DFT-LDA gives Rh₈Fe₂ZrHfMg₄ (I4/mmm) a max. atomic spin moment m_s of 3.099 μ_B.